First-principles data

With r2SCAN, we obtain for Zn3In2N4 (I4/mmm) a ρ_calc of 6.22 g/cc, an energy relative to the most stable decomposition products of 298 meV per atom, a cohesion energy of 2.91 eV/atom and a DOS(EF) of 0.13 per eV per atom.

Calculations on RhHfO₂(BO₃) (#14) with r2SCAN yield a ρ_calc of 7.81 g/cc, an energy relative to the most stable decomposition products of 87 meV per atom and a cohesion energy of 6.46 eV/atom.

With r2SCAN, we obtain for MgMn₂SbN (#123) a ρ_calc of 5.78 g/cc, an energy relative to the most stable decomposition products of 15 meV per atom, a cohesion energy of 3.59 eV/atom and a DOS(EF) of 0.11 per eV per atom.

Calculations on Ca3Hf2Ge (Pm) with r2SCAN yield a ρ_calc of 5.07 g/cc, an energy relative to the most stable decomposition products of 53 meV per atom, a cohesion energy of 4.12 eV/atom and a DOS(EF) of 0.37 per eV per atom.

With r²SCAN+rVV10, we obtain for NiScAlS₄ (#13) a ρ_calc of 3.48 g/cc, an energy relative to the most stable decomposition products of 33 meV per atom and a cohesion energy of 4.95 eV/atom.

Measurements on FeSbO4 (rutile, P42/mnm) find a density of 6 g/cm³ (powder). Calculations on FeSbO₄ (iron(III) antimonate) (#109) with r²SCAN+U+rVV10 yield a ρ_calc of 6.08 g/cc and an energy relative to the most stable decomposition products of -80 meV per atom.

Calculations on calcite-type gallium orthoborate with r2SCAN yield a ρ_calc of 4.98 g/cc and a cohesion energy of 5.85 eV/atom.

In the lab, AgInSe2 (I-42d) shows a cohesive energy of 3.122 eV per atom (heat of atomization). In the lab, AgInSe2 (chalcopyrite, I-42d) shows a density of 5.81 g/cm³ (X-ray). Calculations on AgInSe2 (Pna21) with r²SCAN+rVV10 yield a ρ_calc of 5.72 g/cc, an energy relative to the most stable decomposition products of -15 meV per atom and a cohesion energy of 3.30 eV/atom.